First-principles data

* α-quartz SiO$_{2}$(10$\bar{1}$0) with a vicinal silanol density of 7.6 nm⁻², etch step (*O)2SiF2 + HF(g) → (*O)SiF3 + *OH (HF breaking the Si-O back bond, with a neighbouring group of the surface as the proton's relay; once the site has reacted with 1 HF), simulation cell of 1.31 nm²: r²SCAN+rVV10 Si-F distance at the transition state (a bond that the reaction forms) 1.81 Å, O-H distance at the TS (shorter of the two bonds formed) 1.01 Å, transition-state O-H distance, longer of the two bonds made 1.66 Å, fluorine–hydrogen separation in the transition state for the bond that breaks 1.52 Å, oxygen–hydrogen separation in the transition state for the bond that breaks 1.02 Å, silicon–oxygen separation in the transition state for the bond that breaks 1.67 Å